Simulation summary

We ran PBE+U on rhombohedral Mn₃CuK₂F₁₂ [R3̄m] and found that its total magnetic moment per atom is 0.67 μ_B/atom.
When cubic RuCaO₃ is calculated with RPBE, the total magnetic moment per atom is 0.40 μ_B/atom.
When tetragonal VTiO₄ [I4̄m2] ((001) in-plane biaxial strain of +1.2%) is calculated with PW91, the total magnetic moment per atom is 0.17 μ_B/atom.
We ran DFT-r2SCAN on Mn2FeP2O8 [P21/c] and found that its total magnetic moment per atom is 0.00 μ_B/atom.
When V4FeS8 [F-43m] is calculated with DFT-HSE06, the total magnetic moment per atom is 0.46 μ_B/atom.
When spinel Ga₂CoO₄ is calculated with DFT (LDA) (remark: not the ground state), the total magnetic moment per atom is 0.43 μ_B/atom.
When orthorhombic OsK₂Cl₄Br₂ [Imm2] (under 0.5 GPa pressure) is calculated with DFT-PBEsol, the total magnetic moment per atom is 0.22 μ_B/atom.
We ran revPBE on tetragonal Bi₂VSr [I4/mmm] and found that its total magnetic moment per atom is 0.74 μ_B/atom.
We ran DFT (LDA) on rocksalt VN (using the VC cell parameters) and found that its total magnetic moment per atom is 0.00 μ_B/atom.
We ran DFT-PBE on tetragonal VLiO₂ [I4₁/amd] (under uniaxial strain of +2.4% in the [110] direction, other dimensions fixed) and found that its total magnetic moment per atom is 0.00 μ_B/atom.
We ran PBE+U on orthorhombic InFeCsF₆ [Imma] and found that its total magnetic moment per atom is 0.00 μ_B/atom.
When cubic CuO₂ [Fd3̄m] ((001) in-plane biaxial strain of -2%) is calculated with DFT-PBEsol, the total magnetic moment per atom is 0.00 μ_B/atom.